{"formula": "IrCo2Al3", "sg": "P4/mmm", "case": "Mn-on-Ir substitution (Mn_Ir), substitution level 1/4", "xc": "rVV10", "N(E) within ~0.4 eV of EF [states/eV per atom]": 0.456, "spin polarisation near the Fermi level [%]": -28.12, "net spin magnetisation per cell [μ_B]": 0.578, "largest on-site spin moment [μ_B]": 1.456}
{"formula": "L12 Pt3Al", "case": "Pd-on-Al substitution (Pd_Al), x_Pd = 12.5%", "xc": "DFT-r2SCAN", "N(E) within ~0.4 eV of EF [states/eV per atom]": 0.721}
{"formula": "CaAg5F8", "sg": "I-4", "case": "Cl-on-F substitution (Cl_F) (2-fold site), substitution level 1/16", "xc": "HSE12s", "N(E) within ~0.4 eV of EF [states/eV per atom]": 0.219}
{"formula": "Zr5GaSn2", "sg": "C2/c", "xc": "DFT-PBEsol", "N(E) within ~0.4 eV of EF [states/eV per atom]": 0.946}
{"formula": "SrMg4Ge3", "sg": "P4/mmm", "case": "Ba-on-Sr substitution (Ba_Sr), substitution level 1/4", "xc": "SCAN+rVV10", "N(E) within ~0.4 eV of EF [states/eV per atom]": 0.146}
{"formula": "Sr2Rh4CuSb3", "sg": "P-4m2", "xc": "DFT-r2SCAN", "N(E) within ~0.4 eV of EF [states/eV per atom]": 0.622}
{"formula": "Ca6FeN5", "sg": "P63/mcm", "case": "neutral interstitial Cu (Cu_i), 24-atom supercell", "xc": "DFT-r2SCAN", "N(E) within ~0.4 eV of EF [states/eV per atom]": 0.183, "spin polarisation near the Fermi level [%]": 84.61, "net spin magnetisation per cell [μ_B]": 5, "largest on-site spin moment [μ_B]": 1.954}
{"formula": "TaMoSi", "sg": "Pnma", "xc": "BEEF-vdW", "N(E) within ~0.4 eV of EF [states/eV per atom]": 0.668}
{"formula": "CeAl2Ge2", "sg": "P-3m1", "xc": "HSEsol", "remark": "doubtful: the cells may be in different spin or electronic states, so their differences needn't come from the stated change", "N(E) within ~0.4 eV of EF [states/eV per atom]": 0.601, "spin polarisation near the Fermi level [%]": 58.41, "largest on-site spin moment [μ_B]": 1.028}
{"formula": "Pd5SnSe2", "sg": "I4/mmm", "xc": "MS-PBEl", "N(E) within ~0.4 eV of EF [states/eV per atom]": 0.442}
{"formula": "MnAg4Au4Cu2", "sg": "Cm", "xc": "DFT-r2SCAN", "N(E) within ~0.4 eV of EF [states/eV per atom]": 0.286, "spin polarisation near the Fermi level [%]": -7.31, "largest on-site spin moment [μ_B]": 4.392, "ΔE_mix vs. C2/m MnAu8Cu2 and C2/m MnAg8Cu2 [meV per atom]": -41.41}
{"formula": "LaAu4Ag2", "sg": "I4/mmm", "case": "Pb substituting for Ag, 12.5% Pb", "xc": "MS-PBEl", "N(E) within ~0.4 eV of EF [states/eV per atom]": 0.424}
{"formula": "TaVSi2As2", "sg": "P4mm", "case": "Cr-on-vanadium substitution (Cr_V), substitution level 1/4", "xc": "DFT-PBEsol", "N(E) within ~0.4 eV of EF [states/eV per atom]": 0.338, "spin polarisation near the Fermi level [%]": 9.79, "net spin magnetisation per cell [μ_B]": 0.632, "largest on-site spin moment [μ_B]": 0.656}
{"formula": "SnPt2STe3Se2", "sg": "Cm", "xc": "r²SCAN+SOC", "N(E) within ~0.4 eV of EF [states/eV per atom]": 0.211}
{"formula": "Ni2In3", "sg": "P-3m1", "case": "Ca-on-In substitution (Ca_In) (6-fold site), substitution level 1/18", "xc": "DFT-HSE06", "N(E) within ~0.4 eV of EF [states/eV per atom]": 0.265}
{"formula": "Y2Hf3Zn2", "sg": "R3m", "xc": "DFT-HSE06", "N(E) within ~0.4 eV of EF [states/eV per atom]": 0.532}